Calculated properties

1. gas-phase reaction Ir(cod)Cp → IrCp + cod, cod: 1,5-cyclooctadiene: r2SCAN+rVV10//PBE0-D3(BJ) (remark: not checked against measurements) reaction enthalpy at 298 K 501.0 kJ/mol
2. the gas-phase protolysis Ru(C2H5)Cp(CO)2 + HI → Ru(C2H5)I(CO)2 + CpH: PBE0-D3(BJ)//ωB97X-D3(BJ) (remark: the same calculation in ωB97M-V missed its lab check on transition metals' reaction enthalpies) reaction enthalpy at 298 K 68.9 kJ/mol
3. Co(TMEDA)Cl2 + AlH3 → CoH(TMEDA)Cl + AlH2Cl (ligand exchange, gas phase), tmeda: tetramethylethylenediamine: ωB97M-V//ωB97X-D3(BJ) (remark: not checked against measurements) reaction enthalpy at 298 K 17.7 kJ/mol, Gibbs energy of reaction at 100 °C and 1 bar 8.2 kJ/mol, Gibbs energy of reaction at 200 °C and 1 bar 5.2 kJ/mol, Gibbs energy of reaction at 300 °C and 1 bar 2.1 kJ/mol, Gibbs energy of reaction at 400 °C and 1 bar -1.0 kJ/mol
4. gas-phase reaction WO2Br2 → WO2Br + Br: PBE0-D3(BJ) (remark: not checked against measurements) reaction enthalpy at 298 K 381.9 kJ/mol, reaction entropy at 298 K and 1 bar 150 J/(mol K)
5. gas-phase reaction ZrCl4 + NH3 → ZrCl3(NH2) + HCl: PBE0-D3(BJ) (remark: not checked against measurements) reaction enthalpy at 298 K 78.9 kJ/mol, reaction entropy at 298 K and 1 bar 31 J/(mol K)
6. the gas-phase protolysis TiF4 + N2H4 → Ti(NH2NH)F3 + HF: ωB97M-V//ωB97X-D3(BJ) (remark: this method missed its lab check on transition metals' reaction enthalpies) reaction enthalpy at 298 K 46.7 kJ/mol, Gibbs energy of reaction at 100 °C and 1 bar 48.1 kJ/mol, Gibbs energy of reaction at 200 °C and 1 bar 48.3 kJ/mol, Gibbs energy of reaction at 300 °C and 1 bar 48.1 kJ/mol, Gibbs energy of reaction at 400 °C and 1 bar 47.8 kJ/mol
7. the gas-phase ligand exchange WCl6 + Si2H6 → WHCl5 + SiH3SiH2Cl: PBE0-D3(BJ)//ωB97X-D3(BJ) (remark: not checked against measurements) reaction enthalpy at 298 K -1.3 kJ/mol
8. the gas-phase protolysis MoH2Cp2 + N2H4 → MoH(NH2NH)Cp2 + H2: ωB97M-V//ωB97X-D3(BJ) (remark: this method missed its lab check on transition metals' reaction enthalpies) reaction enthalpy at 298 K 51.8 kJ/mol, Gibbs energy of reaction at 100 °C and 1 bar 65.8 kJ/mol, Gibbs energy of reaction at 200 °C and 1 bar 69.2 kJ/mol, Gibbs energy of reaction at 300 °C and 1 bar 72.1 kJ/mol, Gibbs energy of reaction at 400 °C and 1 bar 74.7 kJ/mol
9. protonolysis reaction WOF4(g) + CH3OH(g) → WO(CH3O)F3(g) + HF(g): ωB97M-V//ωB97X-D3(BJ) (remark: this method missed its lab check on transition metals' reaction enthalpies) reaction enthalpy at 298 K 4.5 kJ/mol, Gibbs energy of reaction at 100 °C and 1 bar 5.0 kJ/mol, Gibbs energy of reaction at 200 °C and 1 bar 5.7 kJ/mol, Gibbs energy of reaction at 300 °C and 1 bar 6.3 kJ/mol, Gibbs energy of reaction at 400 °C and 1 bar 7.0 kJ/mol
10. the gas-phase reaction Ti(CH3CH(CH3)O)4 → Ti(CH3CH(CH3)O)3(CH3) + CH3CHO: RPBE//PBE0-D3(BJ) (remark: not checked against measurements) reaction enthalpy at 298 K 136.2 kJ/mol
11. oxidative addition step Ir(acac)(CO) (g) + CH3CH2I (g) → Ir(C2H5)(acac)I(CO) (g), acac: acetylacetonate: PW6B95-D3(BJ)//ωB97X-D3(BJ) (remark: the same calculation in ωB97M-V missed its lab check on transition metals' reaction enthalpies) reaction enthalpy at 298 K -231.3 kJ/mol
12. the gas-phase reaction Pt(CH3)2(cod) → Pt(CH3)(cod) + CH3, cod: 1,5-cyclooctadiene: PBE0-D3(BJ) (remark: not checked against measurements) reaction enthalpy at 298 K 292.3 kJ/mol, reaction entropy at 298 K and 1 bar 178 J/(mol K)